Computed values

monoclinic C3 Mn8 N1 [C2/m]
functional: PET-OMat-S (machine-learned potential)
incompressibility: 147 GPa

tetragonal Hf1 N4 Nb1 Ti2 [I4/mmm]
functional: PET-OMAD-S (machine-learned potential)
lowest Γ-point phonon frequency excluding acoustic modes (imaginary reported as negative): -63.17 cm^-1

tetragonal Co2 Mg1 Ta1 [P4/mmm], +0.8% (001) biaxial strain
functional: HISS
theoretical bandgap: 0.0 eV

Ba2AlTaO6 [Fm-3m], at 5 GPa
functional: DFT-r2SCAN
unit cell dimension a: 7.905 Å
calculated density: 7.779 g/cm³
mean nearest-neighbour (NN) spacing: 2.125 Å
smallest first-neighbour distance of aluminum: 1.951 Å
longest Al–neighbour distance in the first coordination sphere: 1.951 Å
volumetric strain: -2.598 %

Ge3Si2 [R-3m], +3% biaxial strain in the (0001) plane
functional: optB88-vdW
theoretical bandgap: 0.0 eV
expt.: Si0.4Ge0.6 (alloy, amorphous): optical gap 1.53 eV (film, hydrogenated (about 10 at.% H), E04 gap (absorption 10^4 cm-1), photothermal deflection spectroscopy)

hexagonal Al3 Mo2 Ru1 [P6_3/mmc]
functional: DFT-PBEsol
lowest Γ-point phonon frequency excluding acoustic modes (imaginary reported as negative): 93.43 cm^-1
phonon-limited basal-plane resistivity at 300 K: 50.35 μΩ-cm
c-axis ρ_e-ph at 300 K: 30.58 μΩ-cm
λ_e-ph: 0.398
electron mean free path (EMFP) at 300 K: 4.015 nm

tetragonal ordered TiTa0.5Nb0.5C2 [P4mm]
functional: DFT-HSE06
D(E) averaged from about 0.2 eV below to about 0.2 eV above E_F: 0.201 states/eV per atom

tetragonal Rh1 Ru1 Zr4 [P4/mmm]
functional: DFT-r2SCAN
unit cell dimension a: 3.298 Å
c: 10.56 Å
calculated density: 8.221 g/cm³
mean nearest-neighbour (NN) spacing: 2.839 Å
mean interatomic distance between ruthenium and its 8 nearest neighbouring atoms: 2.833 Å

La2Br4ICl [Amm2], at 1 GPa
functional: DFT-HSE06
theoretical bandgap: 3.3 eV

trigonal C1 Si1 Sn6 [P3m1], -0.75% (0001) biaxial strain
functional: DFT-r2SCAN
theoretical bandgap: 0.0 eV

monoclinic ordered FrKBr0.5Cl1.5 [Pm]
functional: DFT-HSE06
conduction-band effective mass: 0.39 m0

rhombohedral Ca1 S4 Sb2 [R-3m]
functional: rev-vdW-DF2
elastic stiffness constant C13: 20.82 GPa
elastic stiffness constant C33: 43.39 GPa
elastic stiffness constant C44: 22.59 GPa
isotropic Poisson ratio (VRH): 0.238

CsCl-type FeV
functional: PET-OMat-S (machine-learned potential)
remark: without LO-TO splitting
highest optical phonon frequency at Γ: 203 cm^-1

cubic Cu1 In1 Nb1 Ni1 [F-43m]
functional: DFT-HSE06
elastic stiffness constant C44: 92.88 GPa
isotropic Poisson ratio (VRH): 0.337
aggregate compressional wave velocity V_P: 5.154 km/s
v_t (polycrystal): 2.557 km/s
θ_D from the mean sound velocity: 347.6 K

BaAu2Sb2 [P21/m]
functional: HSE03+SOC
atomic volume: 26 A^3/atom

RbCN [Pmmn]
functional: HSE06+BSE
binding energy E_b of the lowest-energy direct exciton: 3.380 eV
excitation energy of the lowest-lying bright excitonic state: 3.772 eV
RI at 589 nm (incl. excitons): 1.559

monoclinic ordered Sr0.25Ca0.75AuAs [C2/m]
functional: SevenNet-l3i5 (machine-learned potential)
atomic volume: 24 A^3/atom

cubic Co1 Nb1 Sn1 [F-43m]
functional: DFT-r2SCAN
Voigt–Reuss–Hill shear modulus: 85.32 GPa
Hill Young's modulus E_H: 219.2 GPa
elastic stiffness constant C11: 317.6 GPa
elastic stiffness constant C12: 95.68 GPa
elastic stiffness constant C44: 71.49 GPa

rhombohedral Na1 Se1 Te1 Y1 [R3m]
functional: DFT-r2SCAN
calculated density: 4.641 g/cm³
mean nearest-neighbour (NN) spacing: 2.985 Å
unit cell dimension a: 4.267 Å
c: 21.68 Å
⟨d_NN⟩ (Y site, 6-fold coordination): 2.984 Å

tetragonal La2 O5 Te2 Zr2 [I4/mmm]
functional: r2SCAN+rVV10
ΔE_f: -3.2 eV/atom

AgSb3S6 [C2/m]
functional: AM05
remark: doubtful: it includes the strain energy of another functional's geometry
ΔE_f: -0.1 eV/atom

PtCd5 [Cmmm], on the lattice of PtAu5
functional: DFT-HSE06
D(E) averaged from about 0.2 eV below to about 0.2 eV above E_F: 0.213 states/eV per atom

tetragonal As2 Ge2 Nb1 Zr1 [P4mm]
functional: DFT-PBEsol
elastic stiffness constant C33: 294.1 GPa
elastic stiffness constant C44: 71.02 GPa
isotropic Poisson ratio (VRH): 0.230
aggregate compressional wave velocity V_P: 5.824 km/s
v_t (polycrystal): 3.448 km/s
θ_D from the mean sound velocity: 438.2 K

tetragonal C1 Ge2 Pb2 Ta1 [I-4m2]
functional: GAM
atomic volume: 25 A^3/atom